| compound | space group | system | functional | result |
|---|---|---|---|---|
| ordered SrZr0.5Ti0.5O3 | Fm-3m | - | DFT (PBE) | highest zone-center phonon frequency of the computed cell 814.2 cm⁻¹ |
| Na2K2H3Cl | I4/mmm | - | MACE-MPA-0 (machine-learned potential) | highest zone-center phonon frequency of the computed cell 807.0 cm⁻¹ |
| Lu2AlGaO6 | Cm | - | MACE-MPA-0 (machine-learned potential) | highest zone-center phonon frequency of the computed cell 732.2 cm⁻¹ |
| AlGa5Te3Se3 | - | sheet | PET-OMAD-S (machine-learned potential) | highest zone-center phonon frequency of the computed cell 375.8 cm⁻¹ |
| Zn3CdTe4 | P-43m | - | PET-MAD-S 1.6 (machine-learned potential) | highest zone-center phonon frequency of the computed cell 174.4 cm⁻¹; mixing energy relative to CdTe and ZnTe in the F-43m structure 10.36 meV per atom |
| Ga4As3P | P-43m | - | DFT (PBE) | highest zone-center phonon frequency of the computed cell 321.9 cm⁻¹; mixing energy relative to GaAs and GaP in the F-43m structure 6.843 meV per atom |
| KLaZrTiO6 | I-4 | - | MACE-MPA-0 (machine-learned potential) | highest zone-center phonon frequency of the computed cell 748.2 cm⁻¹ |
| CdP2 | I4122 | - | r2SCAN meta-GGA | highest zone-center phonon frequency of the computed cell 445.8 cm⁻¹ |
| ordered Al0.5In0.5P0.25As0.75 | Pm | - | DFT (PBEsol) | highest zone-center phonon frequency of the computed cell 388.1 cm⁻¹; mixing energy relative to In4PAs3 and Al4PAs3 in the Pm structure 8.553 meV per atom |
| Li2CuMoWO8 | P1 | - | r2SCAN meta-GGA | highest zone-center phonon frequency of the computed cell 897.3 cm⁻¹; max. atomic spin moment ms 0.680 μB; mixing energy relative to Li2CuW2O8 and Li2CuMo2O8 in the P-1 structure 0.791 meV per atom |
| SiSe2 (silicon(IV) selenide) | - | freestanding sheet | DFT (PBE) | highest zone-center phonon frequency of the computed cell 478.9 cm⁻¹ |
| K6SO5 | P31m | - | SevenNet-l3i5 (machine-learned potential) | highest zone-center phonon frequency of the computed cell 818.8 cm⁻¹ |